First-principles data

| compound | case | functional | remark | result |
|---|---|---|---|---|
| reaction CoCl₂* + SiH₃* → CoCl* + SiH₃Cl* on the Co/Si-terminated CoSi₂(110) surface | - | harmonic transition-state theory on rev-vdW-DF2 | this method missed its lab check on barriers; further bonds break past the saddle | log10 of the forward rate constant in s⁻¹ (200 °C, per site at unit coverages) 2.0; log10 of the forward rate constant in s⁻¹ (300 °C, per site at unit coverages) 3.9; log10 of the forward rate constant in s⁻¹ (400 °C, per site at unit coverages) 5.3; log10 of the backward rate constant in s⁻¹ (300 °C, per site at unit coverages) 2.8 |
| reaction Ir(cod)(Cp)* → Ir(cyclo[CCH2CH2CHCHCH2CH2CH])(Cp)* + H* on Ir(211) precovered with 7.7 O per nm² | 1.82 nm² cell, cod: 1,5-cyclooctadiene | harmonic transition-state theory on optB88-vdW//rev-vdW-DF2 | the same calculation in rev-vdW-DF2 missed its lab check on clean surfaces' barriers; the barrier may be too high, as the path starts above the reactants' lowest state; the barrier may be too low, as DFT didn't follow the whole path; DFT didn't follow the whole path; may be too fast, as any rise to the separated fragments isn't counted | log10 of the forward rate constant in s⁻¹ (200 °C) -2.5; log10 of the forward rate constant in s⁻¹ (300 °C) 0.2; log10 of the forward rate constant in s⁻¹ (400 °C) 2.0 |